| Crystal | Space group | Method | Result |
|---|---|---|---|
| CdZn4Se4S | Imm2 | r2SCAN | rms displacement at 298 K (Se, a) 0.097 Å; rms displacement at 298 K (Se, b) 0.100 Å; rms displacement at 298 K (Se, c) 0.099 Å; rms displacement at 298 K (S, a) 0.107 Å; rms displacement at 298 K (S, b) 0.097 Å; rms displacement at 298 K (S, c) 0.106 Å |
| tetragonal terbium(III) phosphate | - | r2SCAN | rms displacement at 298 K (Tb, c) 0.052 Å; rms displacement at 298 K (Tb, perpendicular to c) 0.065 Å; rms displacement at 298 K (P, c) 0.050 Å; rms displacement at 298 K (P, perpendicular to c) 0.064 Å; rms displacement at 298 K (O, c) 0.069 Å; rms displacement at 298 K (O, perpendicular to c) 0.087 Å |
| Na2Sb4O7 | C2/c | r2SCAN | rms displacement at 298 K (O, a) 0.143 Å; rms displacement at 298 K (O, b) 0.126 Å; rms displacement at 298 K (O, c) 0.126 Å |
| Er(OH)2Cl | P21/m | r2SCAN+rVV10 | rms displacement at 298 K (Er, a) 0.074 Å; rms displacement at 298 K (Er, b) 0.064 Å; rms displacement at 298 K (Er, c) 0.088 Å; rms displacement at 298 K (O, a) 0.083 Å; rms displacement at 298 K (O, b) 0.087 Å; rms displacement at 298 K (O, c) 0.089 Å |
| LiAl2(OH)6Cl | P63/mcm | r2SCAN+rVV10 | rms displacement at 298 K (H, c) 0.136 Å; rms displacement at 298 K (H, perpendicular to c) 0.180 Å; rms displacement at 298 K (Cl, c) 0.114 Å; rms displacement at 298 K (Cl, perpendicular to c) 0.173 Å |
| hexagonal pentavanadium trisilicide | - | r2SCAN | rms displacement at 298 K (V, c) 0.065 Å; rms displacement at 298 K (V, perpendicular to c) 0.062 Å; rms displacement at 298 K (Si, c) 0.073 Å; rms displacement at 298 K (Si, perpendicular to c) 0.060 Å |
| alpha-Co2P2O7 | P21/c | r2SCAN+U | rms displacement at 298 K (Co, a) 0.074 Å; rms displacement at 298 K (Co, b) 0.071 Å; rms displacement at 298 K (Co, c) 0.088 Å; rms displacement at 298 K (P, a) 0.063 Å; rms displacement at 298 K (P, b) 0.066 Å; rms displacement at 298 K (P, c) 0.067 Å |
| Ba2MgP2 | Ibam | r2SCAN+rVV10 | rms displacement at 298 K (Ba, a) 0.127 Å; rms displacement at 298 K (Ba, b) 0.111 Å; rms displacement at 298 K (Ba, c) 0.116 Å; rms displacement at 298 K (Mg, a) 0.105 Å; rms displacement at 298 K (Mg, b) 0.117 Å; rms displacement at 298 K (Mg, c) 0.100 Å |
| BeIn2Se4 | I-42m | r2SCAN+rVV10 | rms displacement at 298 K (Be, c) 0.110 Å; rms displacement at 298 K (Be, perpendicular to c) 0.123 Å; rms displacement at 298 K (In, c) 0.115 Å; rms displacement at 298 K (In, perpendicular to c) 0.105 Å; rms displacement at 298 K (Se, c) 0.105 Å; rms displacement at 298 K (Se, perpendicular to c) 0.111 Å |
| BaCaAg2As2 | P-3m1 | r2SCAN+rVV10 | rms displacement at 298 K (As, c) 0.134 Å; rms displacement at 298 K (As, perpendicular to c) 0.086 Å |
| Sr2Ni(SeO3)2Cl2 | P2_1/c | r2SCAN+U | rms displacement at 298 K (Sr, a) 0.113 Å; rms displacement at 298 K (Sr, b) 0.098 Å; rms displacement at 298 K (Sr, c) 0.104 Å; rms displacement at 298 K (Ni, a) 0.076 Å; rms displacement at 298 K (Ni, b) 0.097 Å; rms displacement at 298 K (Ni, c) 0.090 Å |
| SrIn2N2 | P6_3/mmc | r2SCAN | rms displacement at 298 K (Sr, c) 0.079 Å; rms displacement at 298 K (Sr, perpendicular to c) 0.071 Å; rms displacement at 298 K (In, c) 0.068 Å; rms displacement at 298 K (In, perpendicular to c) 0.075 Å; rms displacement at 298 K (N, c) 0.080 Å; rms displacement at 298 K (N, perpendicular to c) 0.074 Å |